Simulation summary

Compound  Method  Remark  Thermochemical threshold energy at 0 K [eV]
the gas-phase ion-pair formation e⁻ + Ru(OH)2 → Ru(OH)⁺ + OH⁻ + e⁻  B2GP-PLYP-D3(BJ)//ωB97X-D3(BJ)  not checked against measurements  9.88
the gas-phase dissociative ionization e⁻ + CHBr → CBr⁺ + H + 2 e⁻  PBE0-D3(BJ)//ωB97X-D3(BJ)  a ground state's spin is unsure  12.21